Computed values

(110) Co1 Ga3 Ni2 surface (P4/mmm), 8.0 Å slab by DFT-r2SCAN => nearest-neighbor distance averaged over all atoms 2.424 angstrom, slab thickness between the outermost nuclei 6.317 angstrom, minimum interatomic distance 2.376 angstrom
In1 Mg3 Pd1, (001) film, thickness ≈ 9 Å, indices referred to the ordered cell, Tl substituted for the outermost In by DFT-PBEsol => nearest-neighbor distance averaged over all atoms 2.736 angstrom, thickness between the outermost atoms 6.971 angstrom, nearest-neighbour separation between a substitutional atom and the host film 2.997 angstrom